## W3MoRh2 (space group Fmm2)
DFT (LDA) results
density of electronic states g(E) within roughly 0.2 eV on either side of the Fermi level: 0.999 states/eV per atom

## TiAuNiAl (space group F-43m)
r2SCAN+rVV10 results
density of electronic states g(E) within roughly 0.2 eV on either side of the Fermi level: 0.605 states/eV per atom
average Fermi velocity: 4.024 10⁵ m/s

## tetragonal WPt₂Al (space group #123)
TM results
density of electronic states g(E) within roughly 0.2 eV on either side of the Fermi level: 0.664 states/eV per atom
average Fermi velocity: 4.328 10⁵ m/s

## rhombohedral CoMoF₆ (space group #148)
DFT-r2SCAN results
remark: not the ground state
density of electronic states g(E) within roughly 0.2 eV on either side of the Fermi level: 0.744 states/eV per atom
spin polarization near EF: -80.42 %
largest on-site spin moment: 2.721 μB

## PdAg3 (space group Pm-3m)
HISS results
remark: doubtful
density of electronic states g(E) within roughly 0.2 eV on either side of the Fermi level: 0.196 states/eV per atom

## orthorhombic TiCrRu₅Ir (space group #38), at 12 gigapascals
DFT-r2SCAN results
density of electronic states g(E) within roughly 0.2 eV on either side of the Fermi level: 0.941 states/eV per atom

## orthorhombic La₂ZrScGe₂ (space group #71), at 4 gigapascals
DFT-r2SCAN results
density of electronic states g(E) within roughly 0.2 eV on either side of the Fermi level: 1.167 states/eV per atom

## tetragonal Ca₄MgAg (space group #123)
DFT (LDA) results
density of electronic states g(E) within roughly 0.2 eV on either side of the Fermi level: 0.928 states/eV per atom

## Au2GeSTe2 (space group P3m1)
DFT (LDA) results
density of electronic states g(E) within roughly 0.2 eV on either side of the Fermi level: 0.452 states/eV per atom

## orthorhombic AgAuIn₂ (space group #38)
rev-vdW-DF2 results
density of electronic states g(E) within roughly 0.2 eV on either side of the Fermi level: 0.308 states/eV per atom

## 1T-TiS₂, +2% [11-20] uniaxial strain, lateral dimensions fixed
rVV10 results
density of electronic states g(E) within roughly 0.2 eV on either side of the Fermi level: 0.135 states/eV per atom
strain energy: 3.134 meV per atom
uniaxial tensile stress (negative in compression): 2.611 GPa

## trigonal Al₃BN₃Sb (space group #156)
BLYP results
density of electronic states g(E) within roughly 0.2 eV on either side of the Fermi level: 0.117 states/eV per atom

## Zr2NbSb (space group Ama2)
DFT (LDA) results
density of electronic states g(E) within roughly 0.2 eV on either side of the Fermi level: 1.361 states/eV per atom

## cubic perovskite BaNbO₃ (space group #221), at 5 gigapascals
DFT-HSE06 results
density of electronic states g(E) within roughly 0.2 eV on either side of the Fermi level: 0.170 states/eV per atom

## Sc3N2 (space group P-3m1), +0.5% biaxial strain in the (0001) plane
DFT-HSE06 results
density of electronic states g(E) within roughly 0.2 eV on either side of the Fermi level: 0.261 states/eV per atom
strain energy: 0.840 meV per atom
mean in-plane stress (negative in compression): 1.871 GPa

## trigonal Ga₃PBi₂ (space group #156)
SCAN results
density of electronic states g(E) within roughly 0.2 eV on either side of the Fermi level: 0.126 states/eV per atom